a single S adatom on Re(0001) by r2SCAN+rVV10 => nearest-neighbor Re distance at the lowest-energy site 2.37 Å, h_ad at the global-minimum site (zero at the clean surface's outermost atom) 1.73 Å, Bader charge at the most stable site -0.71 e, magnitude of the Hirshfeld atomic spin population N↑ − N↓ of the adatom at the minimum-energy site 0.00 Bohr magnetons, ΔE(hcp − fcc) -0.163 eV